Calculated properties

Q: What does SCAN give for a titanium-for-zirconium substitution (Ti_Zr) in Br3Zr (P6_3/mcm) (1 of 6 replaced) (remark: doubtful: the average over energy may be far from the value at the Fermi level itself, and can even change the other way)?
A: The density of states within about 0.4 eV of the Fermi level is 0.226 states/eV per atom and the spin polarisation near the Fermi level is 47.48 %.

Experimentally, BW2 (I4/mcm) has a formation enthalpy of -65.3 kJ/mol (tetragonal C16 CuAl2-type, 298 K).
Q: What does DFT (PBEsol) give for BW2 (I4/mcm) (remark: doubtful: it includes the strain energy of another functional's geometry)?
A: The energy of formation is -0.29 eV per atom.

Q: What does DFT-LDA give for SnSi5Ge6 (Pm)?
A: The calculated band gap is 0.22 eV.

Q: What does DFT (PBEsol) give for the (001) surface of PtSnS (P213) (9.2 Å film)?
A: The mean distance to the nearest neighbour is 2.400 Å, the distance between the film's outermost nuclei is 7.445 Å and the shortest distance between two atoms is 2.280 Å.

Q: What does PBE+U give for N substituting for O (site 3 of 3) in KLaTi2O6 (Amm2) (1 in 18)?
A: The net spin moment of the cell is 1 μB and the largest spin moment on one atom is 0.779 μB.

Q: What does DFT (PBEsol) give for a (1 0 0) slab of NdRh2Si2 (I4/mmm) (8.1-Å-thick slab)?
A: The mean distance to the nearest neighbour is 2.494 Å, the distance between the film's outermost nuclei is 6.224 Å and the shortest distance between two atoms is 2.339 Å.

Task: estimate the PBE0@PBE result for an antimony-for-silicon substitution (Sb_Si) (site 1 of 3) in moissanite-6H (CSi) (doped with 16.7% antimony).
Answer: calculated gap between filled and empty levels 1.845 eV, net spin moment of the cell 1 μB and largest spin moment on one atom 0.235 μB

Task: estimate the r2SCAN meta-GGA result for a (11-20) slab of GaInO4Zn (R3m) (4.9-Å-thick slab) (remark: doubtful: the cells may differ in a second way, such as a distortion that only some of them made, so their differences needn't come from the stated change).
Answer: electron affinity 4.38 eV

Task: estimate the DFT (PBE) result for HfOSi (P4/nmm).
Answer: volume 13.1 Å³ per atom

Q: What does vdW-DF-C09 give for O5TiW (Pmn2_1)?
A: The calculated smallest direct gap is 1.779 eV.

Measurements on bulk Nb2O5 (phase not stated) find a band gap of 3.48 eV.
Task: estimate the HSE06@PBE result for a (0 1 0) slab of Nb2O5 (Pmmn) (19.5-Å-thick slab).
Answer: calculated band gap 3.16 eV

Task: estimate the PET-OMAD-S (machine-learned potential) result for GeSi2N4 (P21/m).
Answer: volume 11.1 Å³ per atom

Task: estimate the rVV10 result for a neutral Te vacancy (site 4 of 4) in WMo3Te8 (P-6m2) (36-atom cell, from the pure elements).
Answer: defect formation energy 1.91 eV

When P2SnZn (I-42d) is measured, the density is 4.52 g/cm³ (chalcopyrite, 298 K, X-ray) and a = 5.65, c = 11.3 Å (chalcopyrite, 298 K).
Q: What does r2SCAN meta-GGA give for ordered chalcopyrite P2SnZn?
A: The density is 4.519 g/cm³, the mean distance to the nearest neighbour is 2.415 Å, the lattice constant a is 5.651 Å, the lattice constant c is 11.33 Å and the mean distance from P to its 4 nearest neighbours is 2.451 Å.

Task: estimate the r2SCAN meta-GGA result for a neutral Sb-on-Li antisite in LiSb (P4/mmm) (32-atom cell).
Answer: mean outward shift of the defect site's first shell of neighbours 0.078 Å and largest shift of a host atom 0.092 Å

Q: What does DFT (PBEsol) give for GaInO6Sc2 (R3)?
A: The energy of formation is -2.65 eV per atom.